Computed values

With r²SCAN shifted to the HSE06 gap, we obtain for CaSiF6 (space group R-3) a refractive index at long wavelengths of 1.36, an electronic permittivity of 1.86, a refractive index at 589 nm of 1.37, a birefringence at long wavelengths of 0.001, a birefringence at 589 nm of 0.001 and a Abbe number of 130. With r²SCAN shifted to the HSE06 gap, we obtain for Na3Np3HfS8 (space group R-3m) a refractive index at long wavelengths of 2.57, an electronic permittivity of 6.62, a refractive index at 589 nm of 3.08, a birefringence at long wavelengths of 0.576, a birefringence at 589 nm of 1.114 and an onset of direct absorption at 1 per μm of 1.30 eV. With r²SCAN+U shifted to the HSE06 gap, we obtain for MnVF5·2H2O (space group Imma) a refractive index at long wavelengths of 1.48, an electronic permittivity of 2.18, a refractive index at 589 nm of 1.49, a birefringence at long wavelengths of 0.004, a birefringence at 589 nm of 0.004 and a Abbe number of 63. Calculations on Pu$_{2}$NpLi$_{3}$Te$_{6}$ (space group C2/m) with r²SCAN+rVV10 shifted to the HSE06 gap yield a refractive index at long wavelengths of 2.80, an electronic permittivity of 7.84, a refractive index at 589 nm of 3.29, a birefringence at long wavelengths of 0.285, a birefringence at 589 nm of 0.648 and an onset of direct absorption at 1 per μm of 1.78 eV. With r²SCAN+U shifted to the HSE06 gap, we obtain for K2Fe(AsO4)2 (space group P-3) a refractive index at long wavelengths of 2.01, an electronic permittivity of 4.05, a refractive index at 589 nm of 2.57, a birefringence at long wavelengths of 0.357, a birefringence at 589 nm of 1.442 and an onset of direct absorption at 1 per μm of 1.67 eV. Calculations on TlFeP$_{2}$O$_{8}$ (space group I-4m2) with r²SCAN+U shifted to the HSE06 gap yield a refractive index at long wavelengths of 1.95, an electronic permittivity of 3.81, a refractive index at 589 nm of 2.02, a birefringence at long wavelengths of 0.117, a birefringence at 589 nm of 0.135 and a Abbe number of 16. Calculations on MoTl$_{3}$Br$_{7}$ (space group Cm) with r²SCAN+U+rVV10 shifted to the HSE06 gap yield a refractive index at long wavelengths of 3.59, an electronic permittivity of 12.9, a refractive index at 589 nm of 2.00, a birefringence at long wavelengths of 2.532, a birefringence at 589 nm of 0.369 and an onset of direct absorption at 1 per μm of 0.29 eV. With r²SCAN+rVV10 shifted to the HSE06 gap, we obtain for Mg$_{2}$CaI$_{6}$ (space group C2/m) a refractive index at long wavelengths of 2.02, an electronic permittivity of 4.06, a refractive index at 589 nm of 2.08, a birefringence at long wavelengths of 0.033, a birefringence at 589 nm of 0.039 and a Abbe number of 23. Calculations on SrSI (space group C2/m) with r²SCAN+rVV10 shifted to the HSE06 gap yield a refractive index at long wavelengths of 2.00, an electronic permittivity of 3.98, a refractive index at 589 nm of 2.07, a birefringence at long wavelengths of 0.240, a birefringence at 589 nm of 0.299 and a Abbe number of 19. With r²SCAN shifted to the HSE06 gap, we obtain for Tl3BO3 (space group P63/m) a refractive index at long wavelengths of 2.33, an electronic permittivity of 5.42, a refractive index at 589 nm of 2.55, a birefringence at long wavelengths of 0.058, a birefringence at 589 nm of 0.123 and an onset of direct absorption at 1 per μm of 2.45 eV. With r²SCAN shifted to the HSE06 gap, we obtain for Zn$_{4}$Cu$_{2}$Sr$_{9}$O$_{14}$ (space group C2/m) a refractive index at long wavelengths of 1.89, an electronic permittivity of 3.59, a refractive index at 589 nm of 1.94, a birefringence at long wavelengths of 0.036, a birefringence at 589 nm of 0.044 and a Abbe number of 27. Calculations on RbLi2PbF5 (space group P4/mmm) with r²SCAN shifted to the HSE06 gap+SOC yield a refractive index at long wavelengths of 1.62, an electronic permittivity of 2.63, a refractive index at 589 nm of 1.64, a birefringence at long wavelengths of 0.003, a birefringence at 589 nm of 0.000 and a Abbe number of 40. Calculations on Np$_{2}$ScRb$_{3}$O$_{9}$ (space group P-3m1) with r²SCAN shifted to the HSE06 gap yield a refractive index at long wavelengths of 2.15, an electronic permittivity of 4.63, a refractive index at 589 nm of 2.24, a birefringence at long wavelengths of 0.013, a birefringence at 589 nm of 0.018 and a Abbe number of 16. Calculations on Fr2LiPuBr6 (space group Fm-3m) with r²SCAN+rVV10 shifted to the HSE06 gap yield a refractive index at long wavelengths of 1.75, an electronic permittivity of 3.07, a refractive index at 589 nm of 1.78, a Abbe number of 43, an onset of direct absorption at 1 per μm of 3.73 eV and a theoretical onset above band gap of 0.37 eV. Calculations on ULi$_{4}$S$_{5}$ (space group I4/m) with r²SCAN shifted to the HSE06 gap yield a refractive index at long wavelengths of 2.65, an electronic permittivity of 7.04, a refractive index at 589 nm of 3.64, a birefringence at long wavelengths of 0.039, a birefringence at 589 nm of 0.908 and an onset of direct absorption at 1 per μm of 2.08 eV. With r²SCAN+rVV10 shifted to the HSE06 gap, we obtain for C$_{17}$H$_{15}$BrN$_{2}$O$_{3}$ (space group P-1) a refractive index at long wavelengths of 1.75, an electronic permittivity of 3.07, a refractive index at 589 nm of 1.80, a birefringence at long wavelengths of 0.228, a birefringence at 589 nm of 0.256 and a Abbe number of 24.